Simulation summary

* the reaction Mo(CH3C(CH2)(CH3)N)((CH3)3CN)(N(CH3)2)2* → Mo((CH3)3CN)(N(CH3)2)2* + CH3C(CH2)(CH3)N* on Mo(110): harmonic transition-state theory on optB88-vdW//rev-vdW-DF2 (remark: the same calculation in rev-vdW-DF2 missed its lab check on barriers; only an estimate, as no saddle converged) log10 of the rate constant of the forward reaction in s⁻¹ at 200 °C 4.8, log10 of the rate constant of the forward reaction in s⁻¹ at 300 °C 6.4, log10 of the rate constant of the forward reaction in s⁻¹ at 400 °C 7.5, log10 of the backward rate constant in site⁻¹ s⁻¹ at 300 °C and unit coverages -8.2
* loss of one I atom from adsorbed CoI2 to the surface, forming CoI* and I*, on Si-terminated CoSi2(111): harmonic transition-state theory on r²SCAN+rVV10//rev-vdW-DF2 (remark: the same calculation in rev-vdW-DF2 missed its lab check on barriers) log10 of the rate constant of the forward reaction in s⁻¹ at 200 °C 8.2, log10 of the rate constant of the forward reaction in s⁻¹ at 300 °C 8.9, log10 of the rate constant of the forward reaction in s⁻¹ at 400 °C 9.4, log10 of the backward rate constant in site⁻¹ s⁻¹ at 300 °C and unit coverages 8.5